Formula; Space group; System; lab value; Theory; Remark; Result
ordered Hf0.5Ti0.5Si(100) slab; Pmn2_1, orthorhombic; 3.7 Å thick film; -; PBEsol; -; density of electronic states g(E) within roughly 0.2 eV on either side of the Fermi level 0.725 states/eV per atom
fcc silver; -; -; longitudinal speed of sound = 3600 m/s (typical value), transverse speed of sound = 1590 m/s (from measured elastic properties), Debye temperature = 220 K (approximate value); SevenNet-l3i5 (machine-learned potential); -; "polycrystalline longitudinal sound velocity 3.508 km/s; polycrystalline transverse sound velocity 1.476 km/s; Debye temperature from elastic constants 189.3 K"
graphite (carbon); P6_3/mmc, hexagonal; sheet, 1L nanosheet; -; rev-vdW-DF2; -; cleavage energy 0.4 J m⁻²
ZnGeHf2O6; R3, rhombohedral; -; -; PBEsol; -; electron band mass 0.69 m0
Ta2WN3; P-62m; (10-10) surface, 17.9 Å film; -; PBEsol; -; E_surf 2.7 J m⁻²
Ge11Si; P3m1; neutral Cu interstitial, 36-atom cell; -; PBE0; -; maximum spin magnetic moment on a single atom 0.092 Bohr magnetons
ordered Sc0.5Al0.5N(110) slab; P4/mmm, tetragonal; 8.6 Å thick film; -; LDA; -; electron affinity (EA) 2.7 eV
Cd2ZnTe3; P3m1; -; -; LDA; -; "computed width of the largest electronic gap close to E_F 0.525 eV; computed E_LUMO − E_HOMO 0.525 eV"
GaVAl6O12; R3, rhombohedral; -; -; PBEsol; doubtful; maximum spin magnetic moment on a single atom 1.820 Bohr magnetons
Al5In3Ga4As12; P1; -; -; PBE+D4; -; electron band mass 0.04 m0
fluorite-type strontium fluoride(111) slab; -; 9.9 Å thick film; -; PBEsol; -; electron affinity (EA) 1.3 eV
V4C3N; Pm-3m, cubic; neutral vacancy on the C sublattice (v_C), 32-atom supercell, elemental reference states; -; PBEsol; -; E_form -0.4 eV